DFT results

* MnAsO2(OH) (space group Cc): DFT-HSE06 HSE06 mean altermagnetic band splitting 0.058 eV
* Mn2CrSbO6 (space group P21/c): a test of r²SCAN+U's magnetic order (no splitting calculated) HSE06 mean altermagnetic band splitting 0.000 eV